Calculated properties

## beryllium hydroxide (P2_12_12_1, orthorhombic), gap: G0W0, wavelength: 157, thickness: 500
r²SCAN+rVV10 with independent particles and G0W0's gap, at 157 nm results
n at 157 nm (for ħω < direct Eg): 1.59
Δn at 157 nm (for hν < direct Eg): 0.032

## Sr(PF6)Cl (P4/nmm), gap: G0W0, wavelength: 157, thickness: 500
r²SCAN with independent particles and G0W0's gap, at 157 nm results
n at 157 nm (for ħω < direct Eg): 1.55
Δn at 157 nm (for hν < direct Eg): 0.031

## LiPHF5 (P1), gap: HSE06, wavelength: 157, thickness: 500
r²SCAN with independent particles and HSE06's gap, at 157 nm results
n at 157 nm (for ħω < direct Eg): 1.49
Δn at 157 nm (for hν < direct Eg): 0.017